{"compound": "PdNiGeSi", "space_group": "Pmc21", "method": "DFT (PBE)", "volume per atom [Å³ per atom]": 14.6}
{"compound": "LiMgAs", "space_group": "P4/nmm, No. 129", "system": "keeping the LiMgSb lattice", "method": "PET-OMat-S (machine-learned potential)", "elastic tensor component C11 [GPa]": 51.37, "elastic tensor component C12 [GPa]": -7.37, "elastic tensor component C13 [GPa]": 5.40, "elastic tensor component C33 [GPa]": 39.16, "elastic tensor component C44 [GPa]": -9.63}
{"compound": "rhombohedral BiFeO₃", "space_group": "R3c, No. 161", "system": "-1.5% biaxial strain parallel to (0001)", "method": "DFT (PBE)", "remark": "not the ground state", "εzz (z normal to the (0001) plane) [%]": 0.878}
{"compound": "Ba₂Mn₃As₂O₂", "space_group": "I-4m2, No. 119", "method": "DFT (PBE)", "average DOS within approximately ±0.2 eV of the Fermi level [states/eV per atom]": 0.374, "maximum site-projected spin moment [μ_B]": 3.878}
{"compound": "ZnO", "space_group": "P4/nmm, No. 129", "method": "DFT-LDA", "calculated Eg [eV]": 0.00, "measured": "ZnO (phase not stated): band gap 3.37 eV (intrinsic ZnO)"}
{"compound": "SnSi₆C₇", "space_group": "R3m, No. 160", "method": "r2SCAN meta-GGA", "ΔHf [eV per atom]": -0.11}
{"compound": "GeSSe", "space_group": "P3m1", "method": "rVV10", "bulk modulus K [GPa]": 37}
{"compound": "CaAl₂HfO₆", "space_group": "P4/mmm, No. 123", "method": "DFT (PBEsol)", "calculated Eg [eV]": 2.16}
{"compound": "Fe₃Co₂Ni", "space_group": "Cmmm, No. 65", "system": "uniaxial [100] strain of +1.5%", "method": "PET-OMat-S (machine-learned potential)", "elastic strain energy [meV per atom]": 0.958, "applied uniaxial stress (σ > 0 for tension) [GPa]": 1.688}
{"compound": "ordered PbTi₀.₅Hf₀.₅O₃", "space_group": "Pmm2, No. 25", "system": "-3% biaxial strain parallel to (001)", "method": "optB88-vdW", "elastic strain energy [meV per atom]": 15.64, "⟨σ∥⟩ (tension positive) [GPa]": -5.106}
{"compound": "TiSiO4", "space_group": "P63mc", "method": "SevenNet-l3i5 (machine-learned potential)", "isotropic shear modulus μ (Hill approximation) [GPa]": 24.25, "polycrystalline Young's modulus (Hill) [GPa]": 67.56, "elastic tensor component C11 [GPa]": 140.5, "elastic tensor component C12 [GPa]": 92.49, "elastic tensor component C13 [GPa]": 83.46, "elastic tensor component C33 [GPa]": 147.4}
{"compound": "Al3InAs4", "space_group": "P-43m", "system": "-0.5% uniaxial strain along [110]", "method": "MACE-MPA-0+D3(BJ) (machine-learned potential)", "elastic strain energy [meV per atom]": 0.157, "applied uniaxial stress (σ > 0 for tension) [GPa]": -0.421}
{"compound": "ordered ZnS₀.₈Se₀.₂", "space_group": "R3m, No. 160", "system": "uniaxial [0001] strain of -2%", "method": "PET-OMat-S (machine-learned potential)", "volume per atom [Å³ per atom]": 20.6}
{"compound": "K2BaGeO4", "space_group": "I-4", "system": "at 6 GPa", "method": "DFT (PBEsol)", "density [g/cm3]": 4.342, "mean nearest-neighbour distance [angstrom]": 2.085, "shortest Ge–X distance (X in the first shell) [angstrom]": 1.765, "longest Ge–neighbour distance in the first coordination sphere [angstrom]": 1.765, "volume change [%]": -15.61}
{"compound": "LiPbN", "space_group": "P4₂/mmc, No. 131", "system": "pressurized to 4.5 GPa", "method": "DFT (PBE)", "frequency of the lowest Γ-point optical mode (negative values denote imaginary frequencies) [cm^-1]": -76.10}
{"compound": "Fe₃CoB₂", "space_group": "Fmm2, No. 42", "method": "PET-OMat-S (machine-learned potential)", "remark": "without LO-TO splitting", "highest-frequency Γ mode without LO–TO splitting [cm^-1]": 541}
{"compound": "Cu₂SnS₃", "space_group": "Cm, No. 8", "system": "uniaxial strain ∥ [100]: +2%, transverse dimensions constant", "method": "DFT (PBEsol)", "average DOS within approximately ±0.4 eV of the Fermi level [states/eV per atom]": 0.368, "elastic strain energy [meV per atom]": 2.348, "applied uniaxial stress (σ > 0 for tension) [GPa]": 2.027}
{"compound": "anti-Ruddlesden-Popper Ca₄Sb₂O", "system": "-3% biaxial (001) strain at constant perpendicular cell length", "method": "PBE0@PBE", "calculated Eg [eV]": 2.23}
{"compound": "ZrMoO₅", "space_group": "Pm, No. 6", "system": "-1% biaxial strain parallel to (010)", "method": "DFT (PBE)", "calculated Eg [eV]": 0.68}
{"compound": "La2MnSiO6", "space_group": "P4/mmm", "method": "PET-OMat-S (machine-learned potential)", "volume per atom [Å³ per atom]": 11.8}
{"compound": "ordered BaTi₀.₅Zr₀.₅O₃", "space_group": "P4/mmm, No. 123", "system": "uniaxial [100] strain of -2%", "method": "r2SCAN meta-GGA", "unit cell dimension c [angstrom]": 4.145, "density [g/cm3]": 6.205, "mean nearest-neighbour distance [angstrom]": 2.169, "shortest Ti–X distance (X in the first shell) [angstrom]": 1.962, "longest Ti–neighbour distance in the first coordination sphere [angstrom]": 2.072, "average strain perpendicular to the loading direction [%]": 0.498}
{"compound": "CaZrSb₂", "space_group": "R-3m, No. 166", "method": "DFT (PBE)", "volume per atom [Å³ per atom]": 28.3}
{"compound": "In2Ga2AsSb3", "space_group": "Pmm2", "method": "PET-OMat-S (machine-learned potential)", "ΔHf [eV per atom]": -0.14}
{"compound": "NaCr₄AgO₈", "space_group": "Pmmn, No. 59", "method": "r2SCAN meta-GGA", "calculated Eg sampled on the k-grid (possibly larger than the full-zone gap, set to 0 when less than 0.1 eV) [eV]": 0.00}
{"compound": "Sr2HfRuO6", "space_group": "C2/m", "method": "DFT (PBE)", "average DOS within approximately ±0.2 eV of the Fermi level [states/eV per atom]": 0.262, "spin polarisation near the Fermi level [%]": -98.42, "maximum site-projected spin moment [μ_B]": 1.451}
{"compound": "SnSi₆C₃", "space_group": "Cm, No. 8", "system": "shear strain of +5.4% between the [100] and [010] directions", "method": "r2SCAN meta-GGA", "mean nearest-neighbour distance [angstrom]": 1.934, "shortest C–X distance (X in the first shell) [angstrom]": 1.681, "longest C–neighbour distance in the first coordination sphere [angstrom]": 1.933}
{"compound": "CuAl₂B₆", "space_group": "C2/m, No. 12", "system": "-2.4% biaxial strain parallel to (001)", "method": "PET-OMat-S (machine-learned potential)", "volume per atom [Å³ per atom]": 8.3}
{"compound": "Al₂B₂N₃Sb", "space_group": "P3m1, No. 156", "system": "pressurized to 15 GPa", "method": "DFT (PBEsol)", "average DOS within approximately ±0.2 eV of the Fermi level [states/eV per atom]": 0.153}
{"compound": "WVS3Te", "space_group": "P3m1", "system": "on the lattice of WMoS3Te", "method": "r2SCAN+rVV10", "net spin moment [Bohr magnetons per atom]": 0.15}
{"compound": "W₃S₅Se", "system": "freestanding sheet, +2.25% uniaxial strain along the shortest lattice vector, other dimensions fixed", "method": "HSE06@PBE", "calculated Eg [eV]": 2.07}
{"compound": "ZnSiPAs", "space_group": "P3m1, No. 156", "method": "DFT (PBEsol)", "ΔHf [eV per atom]": -0.15}
{"compound": "ordered Ge₀.₅Si₀.₅O₂", "space_group": "Cmmm, No. 65", "system": "+1.5% biaxial strain parallel to (001)", "method": "PET-OMat-S (machine-learned potential)", "frequency of the lowest Γ-point optical mode (negative values denote imaginary frequencies) [cm^-1]": 179.8}